Computed values

When Li₂Hg₂PSb (No. 160) (-1.5% uniaxial deformation along [11̄00]) is calculated with PET-MAD-S 1.6 (machine-learned potential), the min. optical phonon freq. at Γ (imag. as negative) is 22.96 cm-1. We ran PBEsol on Nb₂AuC (No. 166) and found that its formation energy per atom is -0.48 eV per atom. We ran r2SCAN on Ni₂AuCd (No. 123) and found that its formation energy per atom is 0.06 eV per atom. We ran PET-OMat-S (machine-learned potential) on Ca₂YLuCo₄Ge₄ (No. 12) and found that its bulk modulus K is 73 GPa.